Computed values

Within HSE06 on r2SCAN geometries, an O atom (bonded to 1 Ga and 2 Zn at 1.79 to 2.05 Å) in amorphous InGaZnO4 (defect-free, quenched sample 3) (remark: such values missed their lab check; a learned potential made the glass; the sign means little, as η is near 1) is found to have a ¹⁷O QCC (C_Q) of 4.56 MHz.
Within r²SCAN, an O atom (bonded to 2 In and 2 Ga; to 2 In and 1 Ga without the defect; 3.19 Å from the defect) at an O vacancy (charge 0; the missing O was bonded to 2 In and 1 Ga; nearest metals Ga at 1.6 Å, In at 2.0 Å, In at 2.6 Å, In at 2.9 Å and In at 3.7 Å) in a-In-Ga-O (cation ratio In:Ga = 3:1) (remark: such values missed their lab check; a learned potential made the glass) is found to have a ¹⁷O QCC (C_Q) of 2.87 MHz and a η_Q of 0.30.